interstitial hydrogen near the Si3N4/Si(001) heterointerface, 0.3 Å into the Si from interface 2, bonded to 1 N at charge +1, bonded to 1 Si at charge -1 by HSE06 (remark: one site in one model; shallow levels aren't counted) -> equilibrium trap charge state with E_F at E_v of Si 1 e, q at E_F = E_CBM of Si -1 e
dangling bond of Si3≡Si• type near the Si(001)/HfSiO4 interface, 0.7 Å into the Si from interface 1, the upper (001) face of Si against HfSiO4 by HSE06 (remark: one site in one model; shallow levels aren't counted) -> equilibrium trap charge state with E_F at E_v of Si 1 e, q at E_F = E_CBM of Si -1 e
interstitial H near the interface of SiO2 on Si(110), 5.2 Å into the amorphous SiO2 from interface 2, bonded to 1 O at charge +1, bonded to 1 Si at charge -1 by TASK (remark: one site in one model; shallow levels aren't counted; its depth differs with its charge) -> equilibrium trap charge state with E_F at E_v of Si 1 e, q at E_F = E_CBM of Si -1 e
interstitial hydrogen near the Si4O5N2/Si(001) heterointerface, 8.2 Å into the Si from interface 2, bonded to 2 Si at charge +1, bonded to 1 Si at charge -1 by HISS (remark: one site in one model; shallow levels aren't counted) -> equilibrium trap charge state with E_F at E_v of Si 1 e, q at E_F = E_CBM of Si -1 e
interstitial hydrogen near the HfO2/Si(001) heterointerface, 7.9 Å into the Si from interface 2, the lower (001) face of Si against HfO2, bonded to 2 Si at charge +1, bonded to 1 Si at charge -1 by TASK (remark: one site in one model; shallow levels aren't counted; its depth differs with its charge) -> equilibrium trap charge state with E_F at E_v of Si 1 e, q at E_F = E_CBM of Si -1 e
interstitial H near the interfaces of the Hf0.5Zr0.5O2/SiO2 stack on Si(001), 1.4 Å into the amorphous Hf0.5Zr0.5O2 from interface 3, the second interface of SiO2 with Hf0.5Zr0.5O2, bonded to 1 O at charge +1, bonded to 1 Hf + 1 Zr at charge -1 by r²SCAN (remark: one site in one model; shallow levels aren't counted) -> equilibrium trap charge state with E_F at E_v of Si 1 e, q at E_F = E_CBM of Si -1 e
nitrogen vacancy near the Si2N2O/Si(001) interface, 1.7 Å into the amorphous Si2N2O from interface 2, at a site bonded to 3 Si by r²SCAN (remark: one site in one model; shallow levels aren't counted; a nearby site is lower; a lower state of another sort isn't counted) -> equilibrium trap charge state with E_F at E_v of Si 1 e, q at E_F = E_CBM of Si 0.00 e